Q: What does GW (G0W0 from PBEsol) give for zinc-blende ZnS (space group F-43m) (+2% uniaxial strain along [111], other dimensions held)?
A: The calculated band gap is 3.18 eV.
As measured, unstrained ZnS (zincblende, F-43m) has a band gap of 3.8 eV (direct).

Task: estimate the PBEsol result for In₂AlAs₃ (space group #44) (with the lattice vectors of In₂AlP₃).
Answer: calculated band gap 0.91 eV

Q: What does HSE06@PBE give for pyrite-type magnesium difluoride?
A: The calculated band gap is 9.67 eV.
As measured, MgF2 (P42/mnm) has an optical gap of 11.8 eV (single crystal).

Q: What does PBE0@PBE give for β-tridymite silicon dioxide (biaxially strained by -3% in the (112̄0) plane)?
A: The calculated band gap is 7.79 eV.
When unstrained SiO2 (phase not stated) is measured, the band gap is 9.0 eV (300 K).